SiC [P6$_{3}$mc], interstitial B at the core of the basal 30° Shockley partial dislocation with C core atoms, 4H polytype, Burgers vector 1/3⟨1-100⟩, line along ⟨11-20⟩, glide plane (0001), core structure: glide set, with its core atoms paired along the line, one defect per 12.3 Å of line by DFT (r2SCAN) (remark: this method missed its lab check in Si) => binding energy to the dislocation (positive if they attract, charge +1) 5.24 eV, binding energy to the dislocation (positive if they attract, charge 0) 5.80 eV, binding energy to the dislocation (positive if they attract, charge -1) 6.23 eV